| Crystal | Symmetry | System | experiment | Functional | Work function φ [eV] |
|---|---|---|---|---|---|
| monoclinic Co3Ni2Si10 | C2/m, no. 12 | (100) face, slab thickness = 10.9 Å | - | r²SCAN+rVV10 | 5.07 |
| orthorhombic WMo2 | Fmmm, no. 69 | (010) face, slab thickness = 4.4 Å | - | GGA-PBEsol | 4.54 |
| stumpflite (PtSb) | - | (10-10) face, slab thickness = 14.6 Å | - | WC | 4.50 |
| fluorite-type CoSi2 | Fm-3m, no. 225 | (111) face, slab thickness = 6.1 Å | CoSi2 (Fm-3m): work function 4.4 eV | DFT-LDA | 5.32 |